Simulation summary

Compound  Symmetry  Case  Method  Remark  Highest zone-center phonon [cm-1]
BAl₂N₃  Cc  (100) in-plane biaxial strain of +2%  r2SCAN meta-GGA  without LO-TO splitting  845